First-principles data

Task: estimate the DFT (r2SCAN) result for an O atom (bonded to 2 In and 1 Ga; 3.35 Å from the defect) at an O vacancy (charge 0; the missing O was bonded to 3 In and 1 Ga; nearest metals In at 1.9 Å, In at 2.0 Å, In at 2.5 Å, Ga at 2.5 Å and Ga at 2.9 Å) in a-InGaZnO4 (remark: not checked against measurements; a learned potential made the glass; with the core hole its sign may differ).
Answer: O 1s binding energy shift in the initial-state approximation, relative to the O mean in the pristine film -0.26 eV and O 1s binding energy shift in the initial-state approximation, relative to the same atom without the defect -0.14 eV